First-principles data

1. Si vacancy with 2 N in place of 2 C beside it near the interface of SiO2 on the polar faces of 4H-SiC, 3.2 Å into the 4H-SiC from interface 1, the Si face, (0001), of 4H-SiC against SiO2: HSE06 (remark: one site in one model; a broken-symmetry spin state) total spin magnetic moment (q = 0) 0.00 μB, peak single-atom spin from Hirshfeld population analysis, on C, in the 0 charge state -0.63 μB